| crystal | space group | method | result |
|---|---|---|---|
| Hg$_{2}$NOTi$_{4}$ | P$\bar{3}$m1, no. 164 | DFT-r2SCAN | ΔE$_{f}$ -1.27 eV per atom |
| In$_{2}$P$_{2}$Sr | P6$_{3}$/mmc, no. 194 | DFT-r2SCAN | ρ 4.77 g/cc; decomposition energy (negative if stable) -72 meV atom⁻¹; E$_{coh}$ 3.46 eV per atom |